DFT results

According to r2SCAN+rVV10, a vacuum-separated Hf$_{0.5}$Zr$_{0.5}$O$_{2}$ (011) slab containing 8 cation layers and constructed from the monoclinic structure (space group P21/c) (Hf and Zr in alternate planes, with 1 × (O replaced by NH) on each face per 38 Å² cell) (remark: not checked against measurements; sensitive to the arrangement of H) has an average bond length d of NH with 3 cation neighbors on the higher-vacuum-level side of 2.31 Å, a ⟨q$_{Bader}$⟩ for NH coordinated by 3 cations on the higher-E$_{vac}$ surface of -1.23 e, a ⟨d$_{M}$–O⟩ for μ_2-O at the higher-E$_{vac}$ surface of 1.97 Å, a mean Bader charge q$_{B}$ of oxygen with 2 cation neighbours at the face where the vacuum level is higher of -1.22 e, a ⟨d$_{M}$–O⟩ for μ_3-O at the higher-E$_{vac}$ surface of 2.11 Å and a mean Bader charge q$_{B}$ of oxygen with 3 cation neighbours at the face where the vacuum level is higher of -1.32 e.